DFT-HSE06 run on spinel Mg₂GeO₄ finished: calculated electronic band gap = 5.24 eV; vs observed: Mg2GeO4 (spinel, Fd-3m): optical gap = 5.1 eV (film, spectroscopic ellipsometry)
PBEsol+SOC run on LaNi2P2 [I4/mmm], at 7.5 GPa finished: density of electronic states g(E) within roughly 0.2 eV on either side of the Fermi level = 0.364 states/eV per atom
DFT-HSE06 run on M-fergusonite LuNbO₄ finished: lowest Γ-point phonon frequency excluding acoustic modes (imaginary reported as negative) = 111.4 cm^-1
DFT-PBEsol run on AlB2-type YB2 [P6/mmm] finished: elastic stiffness c33 = 345.5 GPa, elastic stiffness c44 = 171.6 GPa, Poisson's ratio (Hill) = 0.146, longitudinal acoustic velocity (polycrystalline average) = 8.637 km s⁻¹, shear sound speed (polycrystalline) = 5.559 km s⁻¹, Debye temperature from elastic constants = 797.5 K
SG4 run on Zr₄AgGa [I422] finished: atomic volume = 20.2 Å3/atom
DFT (LDA) run on SiH₃I [Pmn2₁], pressure: 1.5 GPa finished: lowest Γ-point phonon frequency excluding acoustic modes (imaginary reported as negative) = 56.28 cm^-1
DFT-HSE06 run on LaTi2Ge4 [I4/mmm] finished: density of electronic states g(E) within roughly 0.2 eV on either side of the Fermi level = 0.314 states/eV per atom
TPSS run on L12 PtFe₃ finished: calculated electronic band gap = 0.00 eV
DFT (LDA) run on ZnSe [R3m] finished: calculated electronic band gap = 1.13 eV; vs observed: ZnSe (F-43m): band gap = 2.6 eV (0 K)
vdW-DF2 run on Ti₄SiC₂As [P6̄m2] finished: atomic volume = 14.0 Å3/atom
HISS run on Ba4Zr3O10 [I4/mmm] finished: effective mass of electrons = 0.51 m_0
PET-OMAD-S (machine-learned potential) run on ordered RuGa₀.₅Al₀.₅ [P4/mmm] finished: bulk modulus = 207 GPa
TPSS run on InPb [P4/mmm], keeping the InSn lattice finished: density of electronic states g(E) within roughly 0.2 eV on either side of the Fermi level = 0.474 states/eV per atom, average vF = 11.51 10⁵ m/s
DFT-HSE06 run on SrSe [R3m] finished: calculated electronic band gap = 3.22 eV; vs observed: SrSe (phase not stated): band gap = 3.81 eV (2 K, indirect, X-Γ)
DFT-r2SCAN run on Cd3HgSb4P4 [R3m] finished: E_form = 0.16 eV/atom
N12 run on ordered CsMgAs₀.₅Sb₀.₅ [P4mm] finished: effective mass of electrons = 0.15 m_0